Calculations on Ge knocked out of SiC with DFT (PBEsol) yield a relaxation volume per defect pair of 13.0 Å3.

Calculations on the Cd recoil in InSb with DFT (PBEsol) yield a relaxation volume per defect pair of -23.2 Å3.